compound & case & functional & remark & reaction threshold energy from thermochemistry at 0 K [eV] \\
\hline
ion-pair production in the gas phase (e + TiClBr$_{2}$ → TiBr$_{2}$⁺ + Cl⁻ + e) & - & r²SCAN-D4//ωB97X-D3(BJ) & not checked against measurements & 8.88 \\
gas-phase dissociative electron attachment e⁻ + EtCOMe → CH3CH2CO⁻ + CH3 & parent molecule: 2-butanone & CCSD(T)//ωB97X-D3(BJ) & not checked against measurements & 3.14 \\
gas-phase EI fragmentation pathway AlF$_{2}$(NH$_{2}$) + e⁻ → [AlF$_{2}$]⁺ + NH$_{2}$ + 2e⁻ & - & r²SCAN-D4//ωB97X-D3(BJ) & not checked against measurements & 13.15 \\
gas-phase ion-pair formation e⁻ + Si(vinyl)2 → Si(vinyl)⁺ + C2H3⁻ + e⁻ & - & ωB97M-V//ωB97X-D3(BJ) & not checked against measurements & 9.55 \\